{"formula": "(010)-oriented ordered Ge0.75Sn0.25 surface", "sg": "No. 11", "case": "hydrogen-terminated film, 4.1 Å thick", "xc": "GGA-PBEsol", "ionization potential [eV]": 5.3}
{"formula": "SnO", "sg": "No. 31", "xc": "SCAN", "hole mass (harmonic mean over directions) [m_e]": 0.850}
{"formula": "GaAu", "sg": "No. 62", "xc": "revTPSS", "remark": "doubtful: the k-mesh, or the interpolation on it, may be too coarse", "density of states within about 0.4 eV of the Fermi level [states/eV per atom]": 0.280}
{"formula": "NiTi7Si8", "sg": "No. 8", "case": "neutral V_Ti center (site 4 of 5), 32-atom supercell", "xc": "GGA-PBE", "mean outward shift of the defect site's first shell of neighbours [Å]": -0.136, "largest shift of a host atom [Å]": 0.282}
{"formula": "VTeSe", "sg": "No. 156", "case": "2D sheet, 2 monolayers", "xc": "PBE+D3(BJ)", "remark": "doubtful", "work function [eV]": 5.0}
{"formula": "(001)-oriented TaAs2 surface", "sg": "No. 12", "case": "20.2 Å slab", "xc": "GGA-PBEsol", "surface energy [J/m²]": 2.1}
{"formula": "ordered Hf0.5Zr0.5Si", "sg": "No. 31", "xc": "PET-OMAD-S (machine-learned potential)", "shear modulus (Hill average) [GPa]": 88.25, "Young's modulus (Hill average) [GPa]": 218.8}
{"formula": "scheelite-type PbWO4", "sg": "I41/a", "case": "(001) surface, 9.2 Å film", "xc": "GGA-PBE", "ionization potential [eV]": 7.3}
{"formula": "AlGa2P3", "sg": "No. 156", "case": "neutral V_Al center (site 1 of 2), 36-site supercell, all Δμ = 0 relative to the elemental phases", "xc": "GGA-PBEsol", "formation energy [eV]": 4.8}
{"formula": "HgNa6Sb", "sg": "No. 187", "case": "neutral Sb_Na center (site 2 of 2), 24-site supercell, all Δμ = 0 relative to the elemental phases", "xc": "GGA-PBE", "formation energy [eV]": -0.9}
{"formula": "SrLi2GeS4", "sg": "No. 121", "xc": "GW (G0W0 from PBE)", "calculated band gap [eV]": 3.7, "measured": "band gap 3.75 eV (tetragonal)"}
{"formula": "thenardite (Na2SO4)", "sg": "No. 70", "case": "N_O center, 1 of 16 replaced", "xc": "PW91", "calculated widest gap near the Fermi level [eV]": 3.837}
{"formula": "PtSnS2Se2", "sg": "No. 12", "case": "2D sheet, 2 monolayers", "xc": "GGA-PBE", "electron affinity [eV]": 4.8}
{"formula": "Nb2C", "sg": "P-3m1", "case": "(11-20) surface, 7.8 Å film", "xc": "GGA-PBE", "density of states within about 0.2 eV of the Fermi level [states/eV per atom]": 0.642}
{"formula": "AuTeI", "sg": "P21/c", "case": "(001) surface, 7.1 Å film", "xc": "r²SCAN", "ionization potential [eV]": 6.2}
{"formula": "Zn2MgO3", "sg": "No. 8", "case": "Cu_Mg center (site 1 of 2), 1 of 6 replaced", "xc": "r²SCAN", "net spin moment of the cell [μB]": 1, "largest spin moment on one atom [μB]": 0.673}
{"formula": "Ge5Si", "sg": "No. 156", "case": "In_Si center, 1 of 4 replaced", "xc": "GGA-PBEsol", "lattice constant a [Å]": 4.008, "lattice constant c [Å]": 9.836, "mean distance from the doped site to its 4 nearest neighbours [Å]": 2.572, "change in volume per atom [%]": 2.444}
{"formula": "PtNiGeSi", "sg": "Pmn21", "case": "(100) surface, 8.7 Å film", "xc": "GGA-PBE", "work function [eV]": 4.8}
{"formula": "(010)-oriented ordered Hf0.5Zr0.5N surface", "sg": "No. 12", "case": "6.4 Å slab", "xc": "GGA-PBE", "surface energy [J/m²]": 2.4}
{"formula": "ordered AlP0.5As0.5", "sg": "No. 31", "xc": "GGA-PBEsol", "volume [Å³ per atom]": 22}
{"formula": "(010)-oriented WTa surface", "sg": "No. 65", "case": "6.9 Å slab", "xc": "GGA-PBE", "surface energy [J/m²]": 2.9}
{"formula": "(100)-oriented Au4N3F3 surface", "sg": "No. 5", "case": "9.0 Å slab", "xc": "GGA-PBE", "calculated smallest direct gap [eV]": 0.381}
{"formula": "Al2InSb3", "sg": "No. 1", "case": "Mg_Al center (site 2 of 4), 1 of 8 replaced", "xc": "r²SCAN", "substitution energy [eV]": 0.2}
{"formula": "(001)-oriented SnAg2BaS4 surface", "sg": "No. 23", "case": "8.3 Å slab", "xc": "GGA-PBE", "electron affinity [eV]": 4.0}
{"formula": "Zn3SSe2", "sg": "No. 186", "xc": "PET-OMAD-S (machine-learned potential)", "volume [Å³ per atom]": 21}
{"formula": "AlGa2As3", "sg": "No. 8", "case": "neutral As_Al center, 30-atom supercell", "xc": "GGA-PBEsol", "mean outward shift of the defect site's first shell of neighbours [Å]": 0.118, "largest shift of a host atom [Å]": 0.142}
{"formula": "Al4Li9", "sg": "No. 2", "case": "Si_Al center (site 2 of 2), 1 of 8 replaced", "xc": "GGA-PBE", "density of states within about 0.4 eV of the Fermi level [states/eV per atom]": 0.244}
{"formula": "(010)-oriented Pt2Mo-type Ni2V surface", "sg": "No. 71", "case": "3.5 Å slab", "xc": "GGA-PBEsol", "mean distance to the nearest neighbour [Å]": 2.383, "distance between the film's outermost nuclei [Å]": 1.727, "shortest distance between two atoms [Å]": 2.383}
{"formula": "BiSbTe3", "case": "2D sheet", "xc": "SCAN", "ionization potential [eV]": 5.3}
{"formula": "ScY2LaO6", "sg": "No. 146", "case": "neutral Y_La center, 40-site supercell, all Δμ = 0 relative to the elemental phases", "xc": "GGA-PBE", "formation energy [eV]": -0.2}
{"formula": "Zn13Sr", "sg": "No. 226", "xc": "GGA-PBEsol", "density of states within about 0.4 eV of the Fermi level [states/eV per atom]": 0.159}
{"formula": "RuHfBa2O6", "sg": "No. 123", "case": "F_O center (next to 2 Ru), doped with 8.33% fluorine", "xc": "r²SCAN", "remark": "not the ground state", "density of states within about 0.4 eV of the Fermi level [states/eV per atom]": 0.184}